DFT results

Formula  Symmetry  System  Theory  Remark  Result
NaFeO2  C2/m  Pb substituting for Na, 1 in 8  PW91+U  -  total spin moment per cell 0.998 μ_B; highest spin moment of any atom 4.196 μ_B
CsCl-type CoAl  -  (110)-oriented surface, 8.0-Å-thick slab  DFT-PBE  -  electron work function 4.85 eV
AuCd₃  Pm3̄m  -  DFT-PBEsol  -  density of states N(E) averaged over approximately EF ± 0.2 eV 0.289 states/eV per atom
ThGeSe  I4/mmm  Cl substituting for Se, 25% Cl  DFT-r2SCAN  -  density of states N(E) averaged over approximately EF ± 0.4 eV 0.255 states/eV per atom
InBi  P4/nmm  (100)-oriented surface, 12.4-Å-thick slab  DFT-PBEsol  doubtful: it includes the strain energy of another functional's geometry  surface energy γ 0.53 J m⁻²
Ru₂Ir₅Co₅  P3m1  -  DFT-PBEsol  doubtful  density of states N(E) averaged over approximately EF ± 0.4 eV 1.179 states/eV per atom
Mg₃ZnGe₂O₈  P3̄m1  -  DFT-PBEsol  -  density ρ 4.434 g/cm³; average nearest-neighbor distance 1.854 Å; cell length a 5.990 Å; c lattice constant 4.961 Å; average bond length from Ge to its 4 closest atoms 1.778 Å
TiFeSb  F-43m  (110) surface, 4.2 Å film  DFT-PBEsol  -  surface energy γ 1.64 J m⁻²